Calculated properties

At the vdW-DF-cx level, fluorite-type SnO$_{2}$ (remark: doubtful: it includes the strain energy of another functional's geometry) shows an energy relative to the Pbcn phase of 189.4 meV atom⁻¹.

According to MS1, rutile (TiO$_{2}$) has an energy relative to the Pbcn phase of -6.47 meV atom⁻¹.

At the DFT (r2SCAN) level, rutile-type ZrO$_{2}$ shows an energy relative to the Pbcn phase of 21.11 meV atom⁻¹.